DFT results

At the r2SCAN level, a neutral Cu interstitial (Cu(i)) in tetragonal calcium copper arsenide (CaCu8As4) (space group I4/m) (26-atom cell) shows a maximum change in position of a host atom of 0.673 Å.
According to r2SCAN, a neutral Y interstitial (Y(i)) in rhombohedral Y2PTe (space group R-3m) (28-atom cell) has a maximum change in position of a host atom of 0.360 Å.
According to r2SCAN, a neutral He interstitial in HfAuAl (space group P31m) (27-atom cell) has a maximum change in position of a host atom of 0.360 Å.
At the r2SCAN level, a neutral Li interstitial (Li(i)) in trigonal lithium strontium zinc fluoride (LiSrZnF6) (space group P312) (27-atom cell) shows a maximum change in position of a host atom of 0.275 Å.
According to HSE06, a neutral O interstitial (O(i)) in rhombohedral cadmium tin tungsten oxide (Cd3Sn3WO12) (space group R3) (38-atom cell) has a maximum change in position of a host atom of 1.034 Å.
According to r2SCAN, a neutral Cd interstitial in CdS (space group P63mc) (32-atom cell) has a maximum change in position of a host atom of 0.323 Å.
According to r2SCAN, a neutral In interstitial (In(i)) in tetragonal La-Ir-In compound La2IrIn8 (space group P4/mmm) (33-atom cell) has a maximum change in position of a host atom of 0.883 Å.
According to r2SCAN, a neutral S interstitial (S(i)) in triclinic SrAg2SnS3Se (space group P1) (32-atom cell) has a maximum change in position of a host atom of 0.591 Å.
According to HSE06, a neutral vacant O site (VO) (site 1 of 4) in orthorhombic scandium gallium oxide (Sc3GaO6) (space group Cmc21) (40-atom cell) has a maximum change in position of a host atom of 0.208 Å.
According to HSE06, a neutral He interstitial in Al2TaNbO8 (space group Cm) (36-atom cell) has a maximum change in position of a host atom of 0.038 Å.
At the r2SCAN level, a neutral He interstitial in MnRh2TeO8 (space group P2/m) (24-atom cell) shows a maximum change in position of a host atom of 0.202 Å.
According to r2SCAN, a neutral H interstitial in ZrIn6 (space group Fm-3m) (28-atom cell) has a maximum change in position of a host atom of 0.313 Å.
According to r2SCAN, a neutral Cu interstitial (Cu(i)) in tetragonal Pd-Au-Cu compound PdAu6Cu (space group P4/mmm) (32-atom cell) has a maximum change in position of a host atom of 1.054 Å.
According to r2SCAN, a neutral interstitial H atom (H(i)) in cubic barium niobium oxide (Ba3Nb4O12) (space group Im-3m) (38-atom cell) has a maximum change in position of a host atom of 0.318 Å.
At the r2SCAN level, a neutral interstitial Li atom (Li(i)) in tetragonal ordered ScP0.5As0.5 (space group P4/mmm) (32-atom cell) shows a maximum change in position of a host atom of 0.219 Å.
According to r2SCAN+rVV10, a neutral interstitial Li atom (Li(i)) in monoclinic MoReS3Te (space group Pm) (24-atom cell) has a maximum change in position of a host atom of 0.128 Å.
According to r2SCAN, a neutral interstitial O atom (O(i)) in trigonal cesium silver zirconium fluoride (CsAgZrF6) (space group P312) (27-atom cell) has a maximum change in position of a host atom of 1.023 Å.
At the r2SCAN level, a neutral interstitial H atom (H(i)) in monoclinic barium titanium oxide (BaTiO3) (space group C2/m) (30-atom cell) shows a maximum change in position of a host atom of 0.927 Å.
At the r2SCAN level, a neutral interstitial Ne atom (Ne(i)) in rhombohedral Ag-Cu compound Ag6Cu (space group R-3) (28-atom cell) shows a maximum change in position of a host atom of 1.188 Å.
According to r2SCAN, a neutral interstitial H atom (H(i)) in tetragonal Mg-Ir compound MgIr3 (space group I4/mmm) (32-atom cell) has a maximum change in position of a host atom of 0.065 Å.
At the r2SCAN level, a neutral vacant Ba site (VBa) (23-fold site) in trigonal Ba3MnGe2O8 (space group P-3m1) (28-atom cell) (remark: doubtful: the cell's symmetry or starting geometry may have kept it from a lower structure) shows a maximum change in position of a host atom of 0.329 Å.
At the PBEsol level, a neutral He interstitial in PuCl3 (space group P63/m) (24-atom cell) shows a maximum change in position of a host atom of 0.040 Å.
At the r2SCAN level, a neutral interstitial C atom (C(i)) in tetragonal Sr-Rh-Ni-Ga compound SrRhNiGa2 (space group I-4m2) (25-atom cell) shows a maximum change in position of a host atom of 0.362 Å.
At the r2SCAN level, a neutral interstitial F atom (F(i)) in orthorhombic GaAl3As3Sb (space group Pmm2) (32-atom cell) shows a maximum change in position of a host atom of 0.407 Å.